| Crystal | Symmetry | Case | Theory | Remark | Result |
|---|---|---|---|---|---|
| amorphous oxide with a metal composition of In:Ga:Zn = 1:1:4 | - | Zn atom (bonded to 3 O at 1.83 to 1.96 Å), no defects, quench #5 | LAK on r2SCAN geometries | such values missed their lab check; a learned potential made the glass | ⁶⁷Zn NMR quadrupolar coupling parameter C_Q 57.3 MHz |
| gaseous SnMe2(tBu) | - | name: (tert-butyl)dimethyltin | G0W0@ωB97X-D3(BJ)//ωB97X-D3(BJ) | not checked against measurements | ionization energy of occupied level 7, counted from the highest, degenerate levels grouped 13.1 eV; ionization energy of occupied level 8, counted from the highest, degenerate levels grouped 13.5 eV; ionization energy of occupied level 9, counted from the highest, degenerate levels grouped 13.6 eV; ionization energy of occupied level 10, counted from the highest, degenerate levels grouped 13.9 eV; ionization energy of occupied level 11, counted from the highest, degenerate levels grouped 14.1 eV; ionization energy of occupied level 12, counted from the highest, degenerate levels grouped 14.1 eV |
| adsorbate-free Ru(0001) | - | band of the Ru-C stretch of C bonded to O and Ru (one mode per cell) at the reacting site before the step W(CO)5* → W(CO)4* + CO* (earlier: W(CO)6 dissociates at its bond to CO), in-plane cell area of 1.0 nm² | r2SCAN+rVV10 | - | mean bond length ⟨r⟩ of the stretching bonds 1.883 Å; axial component of the bond's Cartesian interatomic force constant 10.9 eV/Å² |
| β-Ga2O3 | C2/m | Mg on Ga's site next to S on O's site, charge 0, spin 1/2, on the O site with 3 Ga at a mean 1.91 Å and the Ga site with 6 O at a mean 2.00 Å, about C1 symmetry, nucleus: Mg with 5 O at 1.97 to 2.14 Å and 1 S at 2.55 Å, part of the defect, 2.55 Å from the atom with the most spin | HSE06 | this charge is never the stable one | ²⁵Mg nuclear quadrupole coupling constant 7.19 MHz; EFG asymmetry (V_xx − V_yy)/V_zz 0.70; net spin within the atom's Voronoi cell 0.036 electrons; spin-up minus spin-down s occupation in the atom's PAW sphere 0.001 electrons; integrated p spin density inside the atomic PAW sphere 0.003 electrons; d-orbital spin population in the atom's PAW sphere 0.002 electrons |
| the reactant complex of the gas-phase addition Mo((CH3)3CN)2Cl2 + CH3OH → Mo((CH3)3CNH)((CH3)3CN)(CH3O)Cl2 | - | singlet | ωB97X-D3(BJ) | - | relative entropy at 298 K and 1 bar (vs. separated reactants) -169.9 J/(mol K); Hirshfeld fragment charge (first reactant) -0.14 e |
| ordered InAs0.25P0.75 | #215 | Bi replacing P, chemically ordered alloy, elemental reservoirs (Δμ_i = 0 for all species) | rev-vdW-DF2 with HSE06 band edges | not checked against measurements | formation energy (E_F = E_g/2) 1.16 eV; most stable charge state with the Fermi level at midgap 0.00 e |
| the reaction Ir(EtCp)(chd)* → Ir(chd)* + (EtCp)* on Ir(111) precovered with 5.0 O per nm² | - | 1.61 nm² cell, chd: 1,3-cyclohexadiene | optB88-vdW//rev-vdW-DF2 | the same calculation in rev-vdW-DF2 missed its lab check on clean surfaces' barriers; DFT didn't follow the whole path; the clean surface's value is doubtful | coverage-induced shift of the transition-state energy from its clean-surface value, both relative to the gas phase 0.33 eV |
| gas-phase dissociation CoCp(CO)(NCMe) → CoCp(CO) + MeCN | - | NCMe: acetonitrile | r2SCAN-D4//ωB97X-D3(BJ) | not checked against measurements; a ground state's spin is unsure | BDE(0 K) 0.90 eV |
| (0001)-oriented α-Al2O3 with a hydroxylated surface (15.3 bridging OH sites/nm²) | - | band of the O-H stretch of hydrogen-bonded OH bonded to two Al (one mode per cell) at the reacting site after the step O-H* + RuCp2 → O-Ru(C5H5)* + CpH, in-plane cell area of 1.4 nm² | r2SCAN+rVV10 | such values missed their lab check in r2SCAN+rVV10; the product may have lower forms | harmonic wavenumber 3751 1/cm; harmonic wavenumber after deuteration (H → D) 2729 1/cm |
| rutile SnO2 | P42/mnm | Zn on Sn's site, charge +1, spin 3/2, about Cs symmetry, nucleus: O with 2 Sn at 2.15 to 2.16 Å and 1 Zn at 2.36 Å, with the most spin, mean of 2 alike | DD-PBE0 on HSE06 geometries | a lower, rearranged state exists | ¹⁷O Fermi contact term -16.4 MHz; electron–nuclear dipolar coupling constant T for ¹⁷O (A∥ = A_iso + 2T) -44.9 MHz; quadrupolar coupling constant χ of oxygen-17 -14.3 MHz; net spin within the atom's Voronoi cell 0.931 electrons |
| a 2-atom Au cluster on Si(111), with one H on each top Si atom | - | lowest form found, including any reaction with the surface | rev-vdW-DF2 | the same calculation in r2SCAN+rVV10 missed its lab check; it reacts with the surface, and a lower structure may well be missing | energy gain per atom on clustering of isolated adatoms (positive if clustering is favourable) 0.96 eV |
| osmium monosilicide (OsSi) | #221 | free-standing [100] nanowire (d = 0.94 nm), 16 atoms/cell, cell formula Os8Si8, 300 K, I ∥ wire axis | r²SCAN | not checked against measurements; magnetic here, unlike the bulk, perhaps spuriously; functionals differ widely on its moments; its moments gain little, and may vanish with more k-points | ballistic conductance G_b 7.97 G₀; Sharvin conductance per unit cross section G_Sh/A 0.894 ×10¹⁵ S/m²; per-area ballistic conductance ratio (G/A)/(G/A)_bulk 2.06; conductivity ratio σ/σ_bulk assuming equal, constant relaxation times 0.943; majority-spin fraction of the ballistic conductance 46 % |